Computed values

NbTa3N5 (No. 8); PBEsol+DMFT; max. long-lived d moment (PM state): 0.041 Bohr magnetons; maximum short-time (τ = 0) d-shell moment: 1.562 Bohr magnetons; quasiparticle mass renormalization: 1.024